rev-vdW-DF2 gives CH₃CCH₂/Cu(111) a Bader net charge Q_ads of -0.34 e, an adsorbate-induced work function change, one adsorbate per 0.9 nm² of -0.55 eV and a highest adsorbate normal-mode frequency (harmonic approximation) of 2998 cm^-1. rev-vdW-DF2 gives SiH₂CH₃ surface species on a NbSi₂(101̄2) slab with silicon termination a Bader net charge Q_ads of -0.37 e, an adsorbate-induced work function change, one adsorbate per 1.53 nm² of -0.28 eV and a highest adsorbate normal-mode frequency (harmonic approximation) of 3033 cm^-1. rev-vdW-DF2 gives atomic H adsorbed on Rh(211) a Bader net charge Q_ads of -0.18 e, an adsorbate-induced work function change, one adsorbate per 1.07 nm² of 0.10 eV and a highest adsorbate normal-mode frequency (harmonic approximation) of 1288 cm^-1. rev-vdW-DF2 predicts that the atomic H adsorbate on the Si-terminated IrSi(011) slab (axis setting b < a < c) has a Bader net charge Q_ads of -0.07 e, an adsorbate-induced work function change, one adsorbate per 1.57 nm² of -0.05 eV and a highest adsorbate normal-mode frequency (harmonic approximation) of 2080 cm^-1. rev-vdW-DF2 gives IrH(PF3) adsorbed on Al/Ir-terminated IrAl(110) a Bader net charge Q_ads of -1.14 e, an adsorbate-induced work function change, one adsorbate per 1.02 nm² of 0.23 eV and a highest adsorbate normal-mode frequency (harmonic approximation) of 1556 cm^-1. r2SCAN+rVV10 predicts that NF₃ adsorption on fluorinated monoclinic HfO₂(001), bridging F coverage 7.6 nm⁻² (associative (non-dissociative) adsorption at 0.95 nm⁻²) (remark: one of several forms of this termination; the surface is metastable, as it has a lower form; at best metastable, as a reacted form is lower in r2SCAN+rVV10) has a sum of the net atomic Bader charges over the adsorbate of 0.02 e and a vacuum level shift ΔE_vac due to adsorption of -0.28 eV. rev-vdW-DF2 gives SiH₃SiH₂/Ru(0001) with 2.5 acac nm⁻² preadsorbed (1.59 nm² cell, acac: acetylacetonate) (remark: an adsorbate has partly split) a Bader net charge Q_ads of 0.47 e, a Δφ on adsorption of -0.23 eV and a highest adsorbate normal-mode frequency (harmonic approximation) of 2077 cm^-1. r2SCAN+rVV10 predicts that pyrrole adsorbed on Si(100)-(2×1), with one OH and one H on each dimer, and every OH on the same side of the row (coverage 0.85 per nm², intact) has a sum of the net atomic Bader charges over the adsorbate of 0.02 e and a vacuum level shift ΔE_vac due to adsorption of 0.16 eV. r2SCAN+rVV10 gives Hf(MeCp)2Me(OMe) adsorbed on amorphous SiO2 with 4.1 OH per nm² (associative (non-dissociative) adsorption at 0.69 nm⁻²) (remark: one small patch, and a learned potential made the glass; the surface is metastable, as it has a lower form) a sum of the net atomic Bader charges over the adsorbate of 0.10 e and a vacuum level shift ΔE_vac due to adsorption of -0.42 eV. rev-vdW-DF2 predicts that CNH adsorbed on Si-terminated Mo5Si3(110) has a Bader net charge Q_ads of -0.66 e, an adsorbate-induced work function change, one adsorbate per 1.01 nm² of -0.37 eV and a highest adsorbate normal-mode frequency (harmonic approximation) of 3396 cm^-1. rev-vdW-DF2 predicts that BHOH adsorbed on Mo(321) has a Bader net charge Q_ads of -0.75 e, an adsorbate-induced work function change, one adsorbate per 1.11 nm² of -0.35 eV and a highest adsorbate normal-mode frequency (harmonic approximation) of 3537 cm^-1. rev-vdW-DF2 gives BF₂/Ir(211) a Bader net charge Q_ads of 0.03 e, an adsorbate-induced work function change, one adsorbate per 1.09 nm² of 0.40 eV and a highest adsorbate normal-mode frequency (harmonic approximation) of 1250 cm^-1. r2SCAN+rVV10 gives NO adsorbed on a β-Si₃N₄(0001) surface terminated with 6.0 NH₂ nm⁻² and 6.0 NH nm⁻² (associative (non-dissociative) adsorption at 0.67 nm⁻²) a sum of the net atomic Bader charges over the adsorbate of -0.11 e, a vacuum level shift ΔE_vac due to adsorption of 0.15 eV and an absolute Hirshfeld spin moment of the adsorbate of 0.97 μB. rev-vdW-DF2 gives the OH adsorbate on the Si termination of hexagonal MoSi₂(101̄1) a Bader net charge Q_ads of -0.80 e, an adsorbate-induced work function change, one adsorbate per 1.07 nm² of -0.24 eV and a highest adsorbate normal-mode frequency (harmonic approximation) of 3518 cm^-1. r2SCAN+rVV10 predicts that NbCl5 adsorbed on bare monoclinic ZrO2(-111) (coverage 0.75 per nm², intact) has a sum of the net atomic Bader charges over the adsorbate of -0.33 e and a vacuum level shift ΔE_vac due to adsorption of 0.77 eV. rev-vdW-DF2 gives W(C₂H₅)Cl₅/W(110) (remark: some starts fell apart, so it may be short-lived) a Bader net charge Q_ads of -1.14 e, an adsorbate-induced work function change, one adsorbate per 1.14 nm² of -0.07 eV and a highest adsorbate normal-mode frequency (harmonic approximation) of 3008 cm^-1. r2SCAN+rVV10 predicts that C₂H₄ on unpassivated TiN(100) (associative (non-dissociative) adsorption at 0.86 nm⁻²) has a sum of the net atomic Bader charges over the adsorbate of -0.08 e and a ΔΦ of -0.11 eV. r2SCAN+rVV10 predicts that ZnEt2 adsorbed on fluorinated rutile SnO2(110), with 4.7 terminal F and 4.7 bridging F per nm² (associative (non-dissociative) adsorption at 0.78 nm⁻²) (remark: the gap nearly closes, so it's sensitive to the cell and method; at best metastable, as a reacted form is lower in r2SCAN+rVV10) has a sum of the net atomic Bader charges over the adsorbate of 0.89 e, a vacuum level shift ΔE_vac due to adsorption of -2.20 eV and an absolute Hirshfeld spin moment of the adsorbate of 1.02 μB. rev-vdW-DF2 gives CH* on Si-terminated TiSi₂(021) (C49 phase, cell with a < c < b) a Bader net charge Q_ads of -1.81 e, an adsorbate-induced work function change, one adsorbate per 1.36 nm² of -0.17 eV and a highest adsorbate normal-mode frequency (harmonic approximation) of 2949 cm^-1. rev-vdW-DF2 gives SiCH3 adsorbed on Ni-terminated δ-Ni2Si(100) (axes b < a < c) a Bader net charge Q_ads of 0.39 e, an adsorbate-induced work function change, one adsorbate per 1.05 nm² of -0.29 eV and a highest adsorbate normal-mode frequency (harmonic approximation) of 3040 cm^-1. r2SCAN+rVV10 gives BuSH adsorbed on Si0.5Ge0.5(100)-(2×1), with one H on each dimer atom (coverage 0.82 per nm², intact) (remark: one random arrangement of the alloy) a sum of the net atomic Bader charges over the adsorbate of 0.00 e and a vacuum level shift ΔE_vac due to adsorption of -0.32 eV. r2SCAN+rVV10 predicts that H* on clean β-Mo₂N(001) (coverage of 0.69 nm⁻²) (remark: the surface is metastable, as it has a lower form) has a sum of the net atomic Bader charges over the adsorbate of -0.47 e, a ΔΦ of 0.00 eV and an absolute Hirshfeld spin moment of the adsorbate of 0.00 μB. r2SCAN+rVV10 gives CO2 adsorbed on bare amorphous InGaZnO4 (coverage 0.86 per nm², intact) (remark: one small patch, and a learned potential made the glass; a bond of the surface opens) a sum of the net atomic Bader charges over the adsorbate of -0.17 e and a vacuum level shift ΔE_vac due to adsorption of 0.19 eV. r2SCAN+rVV10 predicts that H₂ on unpassivated, bare Ti(0001) (associative (non-dissociative) adsorption at 0.84 nm⁻²) (remark: the slab's magnetism is unchecked; the slab's magnetism is probably much exaggerated; at best metastable, as a reacted form is lower in r2SCAN+rVV10; some Bader basins are ill defined) has a sum of the net atomic Bader charges over the adsorbate of -0.29 e. rev-vdW-DF2 predicts that CH₃CH(CH₂)CH₃ adsorbate on Al-terminated γ-TiAl (110) has a Bader net charge Q_ads of -0.75 e, an adsorbate-induced work function change, one adsorbate per 1.37 nm² of 0.06 eV and a highest adsorbate normal-mode frequency (harmonic approximation) of 2999 cm^-1. rev-vdW-DF2 predicts that CF₂C(O)CC(CF₃)O adsorbed on the Al-terminated θ-CuAl₂(001) surface has a Bader net charge Q_ads of -3.84 e, an adsorbate-induced work function change, one adsorbate per 1.83 nm² of 0.80 eV and a highest adsorbate normal-mode frequency (harmonic approximation) of 1462 cm^-1. r2SCAN+rVV10 predicts that CH₃F adsorbed on the hydroxylated (0001) surface of α-Al₂O₃, with 15.3 bridging OH groups per nm² (associative (non-dissociative) adsorption at 0.73 nm⁻²) has a sum of the net atomic Bader charges over the adsorbate of -0.01 e and a vacuum level shift ΔE_vac due to adsorption of -0.11 eV. rev-vdW-DF2 gives Ta(CH₃)₃(NH₂)Cl₂ on N-terminated ε-TaN(101̄1) (remark: a bond is so stretched that an adsorbate may be little more than its pieces; a pose with a barely broken bond is lower; some starts fell apart, so it may be short-lived) a Bader net charge Q_ads of -0.61 e, an adsorbate-induced work function change, one adsorbate per 1.12 nm² of 0.41 eV and a highest adsorbate normal-mode frequency (harmonic approximation) of 3427 cm^-1. rev-vdW-DF2 gives CoCp adsorbed on Co(0001) a Bader net charge Q_ads of 0.09 e, an adsorbate-induced work function change, one adsorbate per 0.85 nm² of -0.78 eV and a highest adsorbate normal-mode frequency (harmonic approximation) of 3156 cm^-1. rev-vdW-DF2 predicts that TiCpCl2 adsorbed on Al-terminated Al3Ti(110) has a Bader net charge Q_ads of -0.74 e, an adsorbate-induced work function change, one adsorbate per 1.4 nm² of -0.19 eV and a highest adsorbate normal-mode frequency (harmonic approximation) of 3162 cm^-1. r2SCAN+rVV10 predicts that (CH3)2AlCl adsorbed on Ge(100)-(2×1) with each dimer atom bonded to a single H (associative (non-dissociative) adsorption at 0.78 nm⁻²) has a sum of the net atomic Bader charges over the adsorbate of -0.01 e and a vacuum level shift ΔE_vac due to adsorption of 0.14 eV. rev-vdW-DF2 predicts that CH3C(CH)O adsorbed on Ni/Si-terminated NiSi(111) has a Bader net charge Q_ads of -1.50 e, an adsorbate-induced work function change, one adsorbate per 1.16 nm² of -0.73 eV and a highest adsorbate normal-mode frequency (harmonic approximation) of 3059 cm^-1.